DFT results

Ca2Se3Y in P-3m1
functional: r2SCAN+rVV10
density: 4.53 g/cm³
energy above competing phases: 10 meV/atom
cohesive energy: 5.04 eV/atom
states at Fermi level: 0.23 per eV per atom

Co10GaB3 in Fm-3m, (111) surface
functional: r2SCAN
adsorption energy of F by r2SCAN: -1.043 eV